Computed values

Calculations on a pair of neutral Fe and Sn atoms in vacuum (zero of energy at infinitely separated atoms, lowest electronic state obtained) with scalar-relativistic MP2 (remark: not checked against measurements; far from CCSD(T), as second order isn't enough) yield a V(r = 1.4 Å) of 24.63 eV.

With scalar-relativistic LDA, we obtain for a pair of neutral Si and Co atoms in vacuum (zero of energy at infinitely separated atoms, lowest electronic state obtained) (remark: not checked against measurements) a V(r = 1.1 Å) of 28.30 eV, a V(r = 1.2 Å) of 15.98 eV, a V(r = 1.3 Å) of 8.338 eV, a V(r = 1.4 Å) of 3.427 eV, a V(r = 1.5 Å) of 0.252 eV and a V(r = 1.6 Å) of -1.781 eV.

Calculations on an isolated pair of neutral Be and Mo atoms (lowest electronic state found, relative to the separate atoms) with scalar-relativistic Hartree-Fock (remark: not checked against measurements) yield a V(r = 0.35 Å) of 1026.1 eV, a V(r = 0.4 Å) of 725.5 eV, a V(r = 0.45 Å) of 524.9 eV, a V(r = 0.5 Å) of 388.8 eV, a V(r = 0.6 Å) of 226.9 eV and a V(r = 0.7 Å) of 139.7 eV.

Calculations on a pair of neutral N and Ru atoms in vacuum (zero of energy at infinitely separated atoms, lowest electronic state obtained) with scalar-relativistic MP2 (remark: not checked against measurements) yield a V(r = 0.45 Å) of 847.5 eV, a V(r = 0.5 Å) of 629.4 eV, a V(r = 0.6 Å) of 352.0 eV, a V(r = 0.7 Å) of 191.4 eV, a V(r = 0.8 Å) of 102.2 eV and a V(r = 0.9 Å) of 53.50 eV.

With scalar-relativistic PBE0, we obtain for an isolated pair of neutral Ti and W atoms (lowest electronic state found, relative to the separate atoms) (remark: not checked against measurements) a V(r = 0.7 Å) of 639.9 eV, a V(r = 0.8 Å) of 365.8 eV and a V(r = 0.9 Å) of 212.4 eV.

Calculations on an isolated pair of neutral H and Lu atoms (lowest electronic state found, relative to the separate atoms) with scalar-relativistic Hartree-Fock (remark: not checked against measurements) yield a V(r = 0.07 Å) of 7823.9 eV, a V(r = 0.1 Å) of 4465.1 eV, a V(r = 0.125 Å) of 3067.0 eV, a V(r = 0.15 Å) of 2209.3 eV, a V(r = 0.2 Å) of 1238.2 eV and a V(r = 0.25 Å) of 747.8 eV.

Calculations on an isolated pair of neutral Sb and Ir atoms (lowest electronic state found, relative to the separate atoms) with scalar-relativistic Hartree-Fock (remark: not checked against measurements; lacks spin-orbit coupling, which matters here) yield a V(r = 1.8 Å) of 9.615 eV, a V(r = 2 Å) of 3.359 eV and a V(r = 2.2 Å) of 0.771 eV.

With scalar-relativistic Hartree-Fock, we obtain for a pair of neutral Ne and Al atoms in vacuum (zero of energy at infinitely separated atoms, lowest electronic state obtained) (remark: not checked against measurements) a V(r = 0.9 Å) of 52.41 eV, a V(r = 1 Å) of 31.25 eV, a V(r = 1.1 Å) of 19.03 eV, a V(r = 1.2 Å) of 11.91 eV, a V(r = 1.3 Å) of 7.718 eV and a V(r = 1.4 Å) of 5.205 eV.